DFT results

RuRhAlSi (space group F-43m)
functional: r2SCAN
average volume per atom: 12.7 Å³ per atom

RuAl2 (space group I4/mmm)
functional: r2SCAN
remark: doubtful: two programs disagree under PBEsol
extinction coefficient at 589 nm: 0.977

MgCd2Y3Au2Ag (space group Amm2)
functional: MACE-MPA-0 (machine-learned potential)
average volume per atom: 23.3 Å³ per atom

Ta2Ni3 (space group P4/nmm), Ta-site Hf (10-fold site), 1 out of 16
functional: HISS
electronic DOS in a window of about ±0.4 eV centered on the Fermi energy: 0.294 states/eV per atom